Calculated properties

BaP₂Pt₂ (space group I4/mmm), neutral interstitial phosphorus, supercell size: 25 atoms, reference: pure elements by AM05 (remark: doubtful: it includes the strain energy of another functional's geometry) -> formation energy 1.11 eV
Ba2GeNAs (space group P21/m), neutral Ba vacancy (3-fold site), 40-atom cell, from the pure elements by PET-OMAD-S (machine-learned potential) -> formation energy 3.42 eV
In5P2As3 (space group Cm), neutral In vacancy (site 5 of 5), 30-atom cell, from the pure elements by MACE-MPA-0 (machine-learned potential) -> formation energy 2.25 eV
BaGaZn (space group P6₃/mmc), neutral zinc on the gallium site, supercell size: 24 atoms, reference: pure elements by vdW-DF3-opt1 (remark: doubtful: it includes the strain energy of another functional's geometry) -> formation energy 0.48 eV
LiSbS2 (space group R-3), neutral S vacancy (6-fold site), 48-atom cell, from the pure elements by r2SCAN+D4 -> formation energy 1.82 eV
Pt₂S₂Te₄Zr (space group P3m1), neutral tellurium on the zirconium site, supercell size: 36 atoms, reference: pure elements by rev-vdW-DF2 -> formation energy 3.78 eV
FrNa2SbS4 (space group I-42m), neutral Na vacancy, 32-atom cell, from the pure elements by GGA-PBEsol -> formation energy 3.48 eV
HfK₂O₆Po (space group Fm3̄m), neutral vacancy on the potassium sublattice, supercell size: 30 atoms, reference: pure elements by GGA-PBEsol -> formation energy 4.71 eV
Ge₇Ru₃ (space group Im3̄m), neutral vacancy on the ruthenium sublattice, supercell size: 40 atoms, chemical potential limit: Ge-rich by PET-MAD-S 1.6 (machine-learned potential) -> formation energy 1.70 eV
ScZn₂ (space group P6₃/mmc), neutral scandium on the zinc site (12-fold site), supercell size: 36 atoms, chemical potential limit: Zn-rich by LDA (remark: doubtful: it includes the strain energy of another functional's geometry) -> formation energy 1.52 eV
CuNi₃Sb₄Sr₂ (space group P4̄m2), neutral interstitial carbon atom, supercell size: 30 atoms, reference: pure elements by r2SCAN+rVV10 (remark: doubtful: it includes the strain energy of another functional's geometry) -> formation energy 2.57 eV
ordered Zr₀.₇₅Ti₀.₂₅As (space group P3m1), neutral vacancy on the titanium sublattice, supercell size: 32 atoms, reference: pure elements by r2SCAN+D3(BJ) (remark: doubtful) -> formation energy 2.60 eV